Simulation summary

[RPBE//rev-vdW-DF2] reaction TaCp(CO)4(g) + 2 SiH3N(CH3)2(g) → TaSi2(s) + 2 CH3NCH2(g) + 5/3 CH3CCH(g) + 4 CO(g) + 19/6 H2(g) (remark: this method missed its lab check, putting depositions too far uphill): ZPE-uncorrected reaction energy (electronic energies only) = 6.17 eV, Gibbs reaction energy at 200 °C, all gases at 1 bar each = 0.27 eV, Gibbs reaction energy at 300 °C, all gases at 1 bar each = -0.82 eV, Gibbs reaction energy at 400 °C, all gases at 1 bar each = -1.91 eV
[HSE06 (relaxed in HSE06)] interstitial O2 molecule in a-InGaZnO of composition In:Ga:Zn = 3:2:1, at a site beside a void where it rests at charge 0 as a triplet O2 molecule, with O bonded to no metal, and O bonded to no metal (remark: a learned potential made the glass; not checked against measurements, and a related check on crystals missed; one site in one model): (0/-) thermodynamic transition level below the conduction band edge = -0.19 eV
[rev-vdW-DF2//r²SCAN+rVV10] bare Ru(0001) surface, reaction HfI4 → HfI3* + I* at a full inhibitor layer of acetylacetone (enol) (bound by Hacac → C5H7O2* + ½ H2; 2.5 per nm²), less one molecule per cell,, 1.57 nm² cell (remark: not checked against measurements; the inhibitors move aside, over an unknown barrier): E(adsorbed products) − E(separated reactants) = -3.45 eV
[r²SCAN+rVV10] Cs adatom on free-standing DV-graphene with 4 rim C atoms exchanged for N, at the transition state for passing through: normal distance to the central plane of the 2D layer = 0.00 Å, atoms-in-molecules (AIM) charge on Cs = 0.90 e, Hirshfeld atomic spin moment, Cs = 0.09 Bohr magnetons, M_tot = 1 Bohr magnetons, closest Cs–N distance = 2.43 Å, closest Cs–C distance = 2.87 Å